{"formula": "Hf5TiN5", "sg": "C2/m", "xc": "r²SCAN", "lattice parameter a [Å]": 9.977, "unit-cell parameter b [Å]": 4.524, "c [Å]": 6.309, "calculated density [g/cm^3]": 12.45, "avg. NN distance rNN [Å]": 2.194, "angle between the a and c axes of the conventional cell [deg]": 108.8}
{"formula": "ScNb2B6", "sg": "P6/mmm, No. 191", "xc": "GGA-PBEsol", "lowest optical phonon frequency at Γ (imaginary shown as negative) [cm^-1]": 239.6}
{"formula": "Ca2Rh(101) surface", "sg": "I4/mcm, No. 140", "case": "4.6 Å film", "xc": "r2SCAN+SOC", "work function [eV]": 2.86}
{"formula": "Ti4Ag2Al9Fe", "sg": "Cm", "case": "far pair", "xc": "WC", "D(E) averaged from about 0.4 eV below to about 0.4 eV above EF [states/eV per atom]": 0.539, "spin polarization around the Fermi energy [%]": -11.71, "M_tot per cell [μB]": 3.942, "largest on-site spin moment [μB]": 2.221}
{"formula": "Sc4AgZn", "sg": "P4/mmm", "case": "(110) surface, 9.2 Å film", "xc": "v2-sregTM", "D(E) averaged from about 0.2 eV below to about 0.2 eV above EF [states/eV per atom]": 1.374}
{"formula": "MgCu2SiSe4(100) surface", "sg": "I-42m, No. 121", "case": "5.7 Å film", "xc": "HSE", "remark": "doubtful: the cells may differ in a second way, such as a distortion that only some of them made, so their differences needn't come from the stated change", "theoretical lowest direct band-gap energy E_dir [eV]": 3.453}
{"formula": "Mg15Rh3Cu2Hg", "sg": "C2/m, No. 12", "xc": "GGA-PBEsol", "theoretical energy band gap [eV]": 0.00}
{"formula": "Au2Cu2Al3InTe8", "sg": "C2, No. 5", "xc": "PET-OMat-S (machine-learned potential)", "formation energy [eV atom⁻¹]": -0.30}
{"formula": "Ge2Bi2Se5", "sg": "P-3m1, No. 164", "xc": "LDA", "harmonic average of the effective mass of holes over crystal directions [m₀]": 0.230, "VRH shear modulus G [GPa]": 34.84, "Young's modulus (Voigt–Reuss–Hill average) [GPa]": 85.82, "C11 [GPa]": 110.1, "C12 [GPa]": 26.92}
{"formula": "Mg3RhCu2(10-10) surface", "sg": "P-3m1, No. 164", "case": "11.4 Å film", "xc": "r²SCAN", "remark": "doubtful", "D(E) averaged from about 0.2 eV below to about 0.2 eV above EF [states/eV per atom]": 0.358}
{"formula": "MgHg4SeTe4(010) surface", "sg": "Imm2, No. 44", "case": "6.8 Å film", "xc": "MACE-MPA-0 (machine-learned potential)", "surface energy [J/m^2]": 0.15}
{"formula": "Pt4CuGa(100) surface", "sg": "C2/m, No. 12", "case": "11.0 Å film", "xc": "optPBE-vdW", "D(E) averaged from about 0.2 eV below to about 0.2 eV above EF [states/eV per atom]": 0.708}
{"formula": "FePd5(010) surface", "sg": "Cmmm, No. 65", "case": "11.4 Å film", "xc": "GGA-PBEsol", "total magnetic moment per atom [Bohr magnetons per atom]": 0.82}
{"formula": "GdTlSe2(11-20) surface", "sg": "R-3m, No. 166", "case": "6.2 Å film", "xc": "HSE", "total magnetic moment per atom [Bohr magnetons per atom]": 1.75}
{"formula": "Si2Te", "case": "neutral vacancy on the Si sublattice (next to 4 Si) in a sheet, 24-atom cell, Si-rich", "xc": "HSE", "remark": "doubtful: it includes the strain energy of another functional's geometry", "E_form [eV]": 3.01}
{"formula": "MgZnS2(010) surface", "sg": "Pmc21, No. 26", "case": "13.5 Å film", "xc": "sX-LDA", "theoretical lowest direct band-gap energy E_dir [eV]": 3.396}